DFT results

Q: What does r²SCAN give for MgAuIn (F-43m)?
A: The formation energy per atom is -0.46 eV atom⁻¹.

Q: What does PBEsol give for KBr3 (potassium tribromide) (R-3m)?
A: The formation energy per atom is -1.05 eV atom⁻¹.

Task: estimate the LDA result for PdTi2Hf4Sb (Pm).
Answer: formation energy per atom -0.36 eV atom⁻¹

Q: What does r2SCAN+SOC give for Ga2RuSc6 (P-62m) (remark: doubtful: it includes the strain energy of another functional's geometry)?
A: The formation energy per atom is -0.52 eV atom⁻¹.

Q: What does r2SCAN-L give for Ga5InSe5S (Cm) (remark: doubtful: it includes the strain energy of another functional's geometry)?
A: The formation energy per atom is -0.66 eV atom⁻¹.

Task: estimate the PET-OMat-S (machine-learned potential) result for Co4Ir2VTa3 (Amm2).
Answer: formation energy per atom -0.33 eV atom⁻¹

Q: What does r2SCAN+SOC give for GaInAg2Sr (Imm2) (remark: doubtful: it includes the strain energy of another functional's geometry)?
A: The formation energy per atom is -0.34 eV atom⁻¹.

Q: What does MACE-MPA-0 (machine-learned potential) give for orthorhombic barium vanadium sulfide?
A: The formation energy per atom is -1.37 eV atom⁻¹.

Q: What does vdW-DF-cx give for Co2IrTi3 (P-3m1) (remark: doubtful: it includes the strain energy of another functional's geometry)?
A: The formation energy per atom is -0.59 eV atom⁻¹.

Q: What does r²SCAN give for ZnRbP (P-6m2)?
A: The formation energy per atom is -0.55 eV atom⁻¹.

Task: estimate the PBEsol result for Sc2GeO5 (I41/amd).
Answer: formation energy per atom -2.89 eV atom⁻¹

Q: What does LDA give for ordered BaSi1.25Ge0.75 (R3) (remark: doubtful: it includes the strain energy of another functional's geometry)?
A: The formation energy per atom is -0.48 eV atom⁻¹.

Q: What does SG4 give for ScNa2SbS4 (P2/m)?
A: The formation energy per atom is -1.17 eV atom⁻¹.

Task: estimate the PBEsol result for ordered Li2MgSnSe0.5S3.5 (P1).
Answer: formation energy per atom -1.05 eV atom⁻¹

Q: What does PBEsol give for InY2CaN (P4/mmm)?
A: The formation energy per atom is -1.02 eV atom⁻¹.

Q: What does HSE06 give for CaNiRuGe2 (I-4m2) (remark: doubtful: it includes the strain energy of another functional's geometry)?
A: The formation energy per atom is -0.59 eV atom⁻¹.

Task: estimate the r²SCAN result for Al5P2As2Sb (Cm).
Answer: formation energy per atom -0.57 eV atom⁻¹

Experimentally, Cs2WBr6 (Fm-3m) has a formation enthalpy of -1132 kJ/mol (single crystal, 298 K).
Q: What does r²SCAN give for Cs2WBr6 (cesium hexabromotungstate(IV)) (Fm-3m)?
A: The formation energy per atom is -1.35 eV atom⁻¹.

Task: estimate the rev-vdW-DF2 result for VWMoSe6 (Cm).
Answer: formation energy per atom -0.64 eV atom⁻¹

Task: estimate the HSE06 result for ordered Ta0.5Nb1.5Ru (Amm2).
Answer: formation energy per atom -0.35 eV atom⁻¹

Q: What does HSE06 give for ordered K0.5Li0.5NbO3 (R3) (remark: doubtful)?
A: The formation energy per atom is -2.64 eV atom⁻¹.

Q: What does PET-OMAD-S (machine-learned potential) give for Ag3LiCl4 (I-42m)?
A: The formation energy per atom is -0.76 eV atom⁻¹.

Task: estimate the HSE06 result for ordered In0.75Ga0.25P0.75Sb0.25 (Amm2).
Answer: formation energy per atom -0.30 eV atom⁻¹

Task: estimate the BLYP result for Hg3SSe2 (Cc) (remark: doubtful: it includes the strain energy of another functional's geometry).
Answer: formation energy per atom -0.24 eV atom⁻¹